Simulation summary

Compound & Space group & System & Theory & Remark & Result \\
\hline
Ti6CoCu5 & Cmm2 & (010) surface, 6.5 Å film & r²SCAN+rVV10 & - & vacuum work function 4.3 eV \\
(11$\bar{2}$0) Cr$_2$GaC surface & R$\bar{3}$m & d$_{slab}$ = 8.5 Å & DFT-PBEsol & - & density of states within about 0.2 eV of the Fermi energy 0.891 states/eV per atom; spin polarization near the Fermi level 25.65 % \\
dittmarite-type KH$_2$CoPO$_5$ & - & $\mathrm{V_{K}}^{0}$, vs. pure elements, 40 atoms/cell & DFT-PBEsol & - & formation energy 2.9 eV \\
Zn$_4$CdIn$_3$Ga$_4$ & I4mm & - & DFT-PBEsol & - & density of states within about 0.4 eV of the Fermi energy 0.403 states/eV per atom \\
In$_2$TeSe & R$\bar{3}$m & $\mathrm{V_{Te}}^{0}$, periodic cell with 28 atoms & DFT-PBEsol & - & density of states within about 0.4 eV of the Fermi energy 0.364 states/eV per atom \\
IrPt$_2$PdSi$_4$ & Pm & - & DFT (r2SCAN) & - & unit-cell edge length a 5.521 Å; b lattice parameter 3.564 Å; lattice parameter c 6.009 Å; β (conventional cell) 90.44 degrees \\
Ta$_8$Rh & - & thin (110)-oriented layer, approximately 14 Å thick, with Mo on the outermost Ta sites & DFT-PBEsol & - & calculated bandgap energy 0.0 eV \\
SbSe2 & P-3m1 & sheet, 3 layers & r²SCAN+D3(BJ) & - & cleavage energy E$_{cl}$ 0.4 J/m² \\
(100) Cu$_2$SiSeTe$_2$ surface & Cmc2$_1$ & d$_{slab}$ = 12.2 Å & hybrid DFT (HSE06) & - & calculated bandgap energy 1.4 eV \\
Rb$_4$SSe & P4/mmm & $\mathrm{S_{Se}}^{0}$, vs. pure elements, 48 atoms/cell & SOGGA11 & doubtful: it includes the strain energy of another functional's geometry & formation energy 0.2 eV \\
(100) SrScIn surface & P4/nmm & d$_{slab}$ = 7.4 Å & rMS-RPBEl & - & density of states within about 0.2 eV of the Fermi energy 0.939 states/eV per atom \\
Nb$_2$NiSi$_2$ & Immm & niobium-site vanadium, 12.5% V doping & DFT (r2SCAN) & - & density of states within about 0.4 eV of the Fermi energy 0.349 states/eV per atom \\
LaScAgGa & F-43m & - & r²SCAN+SOC & - & density of states within about 0.4 eV of the Fermi energy 0.798 states/eV per atom \\
Li$_2$BaP$_2$ & Fmmm & - & DFT (r2SCAN) & - & average volume per atom 20 Å3/atom \\
Ca$_2$AgIn$_8$ & P4/mmm & $\mathrm{V_{Ag}}^{0}$, periodic cell with 44 atoms & DFT (r2SCAN) & - & density of states within about 0.4 eV of the Fermi energy 0.422 states/eV per atom \\
HfPt$_2$Si$_2$ & I4/mmm & $\mathrm{V_{Hf}}^{0}$, vs. pure elements, 25 atoms/cell & PET-OMat-S (machine-learned potential) & doubtful: it relaxed to a cell whose proportions differ from the given one's by over 8% & formation energy 2.1 eV \\
MnBi2S4 & P-1 & Sb substituting for Mn (site 2 of 2), 1 in 4 & DFT-PBEsol & not the ground state; doubtful: it relaxed to a cell whose proportions differ from the given one's by over 8% & total spin magnetic moment of the cell 14.61 μB; largest atomic spin magnetic moment 4.171 μB \\
Y$_3$SnTe$_2$ & Immm & - & hybrid DFT (HSE06) & - & formation enthalpy -1.4 eV per atom \\
Zr$_3$Si$_2$Ge & C2/c & - & PET-OMAD-S (machine-learned potential) & - & bulk modulus B$_0$ 131 GPa \\
L12 NbIr$_3$ & - & $\mathrm{Mg_{Ir}}$, 8.33% Mg doping & DFT (r2SCAN) & - & density of states within about 0.4 eV of the Fermi energy 0.447 states/eV per atom \\
Rb2RuCl4Br2 & I4/mmm & - & DFT (LDA) & - & density of states within about 0.4 eV of the Fermi energy 0.498 states/eV per atom; spin polarization near the Fermi level -56.14 %; largest atomic spin magnetic moment 1.355 μB \\
Cd$_4$ZnS$_4$Te & R3m & - & hybrid DFT (HSE06) & - & formation enthalpy -0.7 eV per atom \\
(001) HfSn$_2$SiO$_8$ surface & Immm & d$_{slab}$ = 10.0 Å & rMS-RPBEl & - & CBM depth below vacuum 4.8 eV \\
(10$\bar{1}$1) Ir$_2$PdSn$_4$ surface & R$\bar{3}$m & d$_{slab}$ = 10.8 Å & DFT-PBEsol & - & vacuum work function 4.3 eV \\